Computed values

Formula & Symmetry & System & Theory & Remark & Result \\
\hline
B1 InN & - & - & PW91 & - & max. Γ phonon freq. (computed cell) 458.7 cm⁻¹ \\
Y2InN3 & Immm & neutral Y vacancy, 30-atom cell & DFT (PBE) & - & largest atomic spin magnetic moment 0.212 Bohr magnetons \\
CaCdGeP$_{2}$ & P6$_{3}$mc & strontium substitutional on calcium, site fraction 1/8 & DFT (PBEsol) & - & a-axis length 3.964 angstrom; unit cell dimension c 16.77 angstrom; ⟨d⟩ from the doped site to its 6 NNs 2.981 angstrom; relative variation of the volume per atom 0.783 % \\
β-Ge$_{3}$N$_{4}$(0001) surface & - & film thickness 4.6 Å & HSE06@PBE & - & ionization energy 6.91 eV \\
ordered W$_{0.5}$Mo$_{0.5}$Al$_{5}$ & P312 & zinc substitutional on aluminum (site 4 of 5), site fraction 1/40 & SevenNet-0 (machine-learned potential) & - & substitutional energy 0.37 eV \\
rhombohedral CrAuS2 & R-3m, No. 166 & neutral H in an interstitial position, 32-atom supercell, elemental reference states & DFT (PBE) & doubtful: it includes the strain energy of another functional's geometry & ΔE$_{f}$ 0.72 eV \\
hexagonal close-packed Y & - & - & DFT-LDA & - & density of electronic states g(E) within roughly 0.4 eV on either side of the Fermi level 1.643 states/eV per atom \\
SnSi2Ge3 & Imm2 & - & DFT (PBEsol) & - & formation energy 0.05 eV per atom \\